Computed values

DFT-PBE predicts that the (110) surface of B2 RuAl (Pm-3m) (4.2 Å film) has a work function of 4.71 eV.
DFT (LDA) predicts that triclinic Sb4As3Br3 (P-1) has a density of states within about 0.4 eV of the Fermi level of 0.218 states/eV per atom.
PET-OMAD-S (machine-learned potential) gives Sc4InN5 (I4/m) an elastic constant C44 of 143.4 GPa.
DFT-PBE predicts that a neutral P vacancy (next to 3 Al and 1 Ga) in Al7GaP4As4 (Pmm2) (32-atom cell) (remark: doubtful: the moment doesn't fit the electron count, so bands are partly filled on this k-mesh) has a net spin moment of the cell of 0.770 μB and a largest spin moment on one atom of 0.126 μB.
DFT-PBEsol gives Sb incorporated on the Ge sublattice in hexagonal ordered Ge1.5Si1.5N4 (P-6) (1 in every 6 substituted) (remark: doubtful) a change in volume per atom of 2.508 %.
DFT-r2SCAN gives rock-salt KBr a static dielectric constant of 4.8. In the lab, it shows a static permittivity of 4.81.
DFT-PBE predicts that a neutral H interstitial defect in hexagonal HfB2 (biaxially strained by +1.6% in the (0001) plane, supercell of 24 atoms, hafnium-rich) (remark: doubtful: it includes the strain energy of another functional's geometry) has a formation energy of 1.77 eV.
DFT-PBE gives the neutral Pt vacancy in orthorhombic PdPtGeSi (Pmc2_1) (32-atom supercell) a density of states within about 0.4 eV of the Fermi level of 0.278 states/eV per atom.